DFT results

DFT (r2SCAN) predicts that Ca4Ag3Au [Pmm2] has a permittivity at 633 nm (ε1) of -8.9 and a permittivity at 633 nm (ε2) of 10.
r2SCAN+rVV10 predicts that Sr2Bi4Sb [Fmmm] has a permittivity at 633 nm (ε1) of -17 and a permittivity at 633 nm (ε2) of 8.1.
DFT (r2SCAN) gives Pd5AlGe [P4/mmm] a permittivity at 633 nm (ε1) of -7.2 and a permittivity at 633 nm (ε2) of 31.
DFT (r2SCAN) predicts that Mn3Si [I4/mmm] has a permittivity at 633 nm (ε1) of 6.7 and a permittivity at 633 nm (ε2) of 24.
DFT (r2SCAN) predicts that SrTiIr2Al [I-4m2] has a permittivity at 633 nm (ε1) of 4.4 and a permittivity at 633 nm (ε2) of 22.
DFT (r2SCAN) gives ScFePH [P4/nmm] a permittivity at 633 nm (ε1) of 1.7 and a permittivity at 633 nm (ε2) of 18.
DFT (r2SCAN) predicts that ScMo [P4/nmm] has a permittivity at 633 nm (ε1) of 0.28 and a permittivity at 633 nm (ε2) of 23.
DFT (r2SCAN) predicts that Mg6ZnGa [I4/mmm] has a permittivity at 633 nm (ε1) of -33 and a permittivity at 633 nm (ε2) of 14.